Simulation summary

amorphous In-Zn oxide (In:Zn = 1:3), In atom (bonded to 6 O; 3.92 Å from the defect) at interstitial H (charge -1; as a hydroxyl; nearest metals Zn at 2.2 Å, Zn at 2.4 Å, Zn at 2.4 Å, Zn at 2.4 Å and Zn at 2.4 Å) by LAK on r²SCAN geometries (remark: such values missed their lab check, which had only other elements; a learned potential made the glass; it may ionize in a larger cell; metals trap two of the electrons, and in HSE06 such forms are almost never as stable as charge +1) → ¹¹⁵In nuclear quadrupole coupling constant (C_Q) 141 MHz
amorphous InGaZnO4 of low density (4.75 g/cm³), In atom (bonded to 5 O; to 6 O without the defect; 2.57 Å from the defect) at an O vacancy (charge 0; the missing O was bonded to 2 In, 1 Ga and 1 Zn; nearest metals Zn at 1.8 Å, Ga at 1.9 Å, In at 2.6 Å, In at 2.6 Å and Ga at 3.3 Å) by LAK on r²SCAN geometries (remark: such values missed their lab check, which had only other elements; a learned potential made the glass) → ¹¹⁵In nuclear quadrupole coupling constant (C_Q) 246 MHz
amorphous indium zinc oxide with an atomic In:Zn ratio of 1:2, In atom (bonded to 6 O at 2.13 to 2.26 Å), defect-free, melt-quenched sample 2 by r²SCAN with semicore states (remark: such values missed their lab check, which had only other elements; a learned potential made the glass) → ¹¹⁵In nuclear quadrupole coupling constant (C_Q) 150 MHz
amorphous indium gallium oxide with an atomic In:Ga ratio of 1:1, In atom (bonded to 6 O at 2.14 to 2.23 Å), defect-free, melt-quenched sample 3 by r²SCAN with semicore states (remark: such values missed their lab check, which had only other elements; a learned potential made the glass; the sign means little, as η is near 1) → ¹¹⁵In nuclear quadrupole coupling constant (C_Q) 115 MHz
amorphous In-Ga-Zn oxide (In:Ga:Zn = 3:1:1), In atom (bonded to 4 O; to 5 O without the defect; 2.70 Å from the defect) at an O vacancy (charge +2; the missing O was bonded to 3 In and 1 Ga; nearest metals Ga at 2.1 Å, In at 2.5 Å, In at 2.5 Å, In at 2.7 Å and In at 3.3 Å) by HSE06 on r²SCAN geometries (remark: such values missed their lab check, which had only other elements; a learned potential made the glass) → ¹¹⁵In nuclear quadrupole coupling constant (C_Q) 278 MHz
amorphous indium gallium zinc oxide with an atomic ratio of In:Ga:Zn = 4:1:1, In atom (bonded to 5 O; 3.73 Å from the defect) at an O vacancy holding one H (charge +1; as H on metal; the missing O was bonded to 2 In and 2 Ga; nearest metals Ga at 1.8 Å, Ga at 2.0 Å, In at 2.3 Å, In at 2.4 Å and Ga at 3.4 Å) by HSE06 on r²SCAN geometries (remark: such values missed their lab check, which had only other elements; a learned potential made the glass) → ¹¹⁵In nuclear quadrupole coupling constant (C_Q) -232 MHz
amorphous indium gallium zinc oxide with an atomic ratio of In:Ga:Zn = 1:1:4, In atom (bonded to 6 O at 2.18 to 2.38 Å), defect-free, melt-quenched sample 2 by HSE06 on r²SCAN geometries (remark: such values missed their lab check, which had only other elements; a learned potential made the glass) → ¹¹⁵In nuclear quadrupole coupling constant (C_Q) 249 MHz
glassy In2O3, In atom (bonded to 5 O; 3.99 Å from the defect) at an O vacancy holding one H (charge +1; as H on metal; the missing O was bonded to 3 In; nearest metals In at 1.9 Å, In at 2.0 Å, In at 2.9 Å, In at 3.6 Å and In at 3.7 Å) by HSE06 on r²SCAN geometries (remark: such values missed their lab check, which had only other elements; a learned potential made the glass) → ¹¹⁵In nuclear quadrupole coupling constant (C_Q) 246 MHz